With PBEsol, we obtain for a (110)-oriented Ge2N2O surface in Cmc21, No. 36 (4.9 Å thick film) an electron affinity χ of 4.72 eV.
Calculations on the (001) surface plane of wulfenite (lead molybdate) (12.3 Å thick film) with r²SCAN+rVV10 yield an electron affinity χ of 4.39 eV.